DFT results

Q: What does ωB97M-V without VV10//ωB97X-D3(BJ) give for gaseous AlH2(NH3) (name: amminedihydridoaluminium) (remark: not checked against measurements)?
A: The mean static electronic polarisability is 9.39 Å3.

Q: What does ωB97M-V without VV10//ωB97X-D3(BJ) give for gaseous ZrClBr2 (name: dibromochlorozirconium) (remark: not checked against measurements)?
A: The mean static electronic polarisability is 15.0 Å3.

Task: estimate the ωB97M-V without VV10//ωB97X-D3(BJ) result for gaseous CH2tBu (name: neopentyl radical) (remark: not checked against measurements).
Answer: mean static electronic polarisability 9.77 Å3

Task: estimate the ωB97M-V without VV10//ωB97X-D3(BJ) result for gaseous XeF3 (name: xenon trifluoride) (remark: not checked against measurements).
Answer: mean static electronic polarisability 6.87 Å3

Q: What does ωB97M-V without VV10//ωB97X-D3(BJ) give for gaseous WO2H(OiPr) (name: hydrido(isopropoxo)dioxotungsten) (remark: not checked against measurements)?
A: The mean static electronic polarisability is 12.8 Å3.

Q: What does ωB97M-V without VV10//ωB97X-D3(BJ) give for gaseous CH2OMe (name: methoxymethyl radical) (remark: not checked against measurements)?
A: The mean static electronic polarisability is 5.15 Å3.

Task: estimate the ωB97M-V without VV10//ωB97X-D3(BJ) result for gaseous WH3 (name: tungsten trihydride) (remark: not checked against measurements).
Answer: mean static electronic polarisability 7.65 Å3

Q: What does ωB97M-V without VV10//ωB97X-D3(BJ) give for gaseous MoCl4Br (name: bromotetrachloromolybdenum) (remark: not checked against measurements)?
A: The mean static electronic polarisability is 19.5 Å3.